Simulation summary

1. Mo diffusion along the coincidence interface of Ru(0001) with Si-terminated 3C-SiC(111), matched at 4:3 surface cells, rotated by 30°, SiC strained by 1.4% and 1.4%: GGA-PBEsol (remark: the same calculation in r2SCAN missed its lab check; an idealized interface) migration barrier of the Mo_Ru–V_Ru complex in the [2-1-10] direction 2.41 eV, migration barrier of the Mo_Ru–V_Ru complex in the [01-10] direction 2.41 eV